{"compound": "FeCoPtNi", "space_group": "Pmmm", "system": "+0.75% uniaxial strain along [010]", "method": "GGA-PBEsol", "longest Ni–X distance (X = first-shell neighbor) [Å]": 2.592, "average strain perpendicular to the loading direction [%]": -0.277}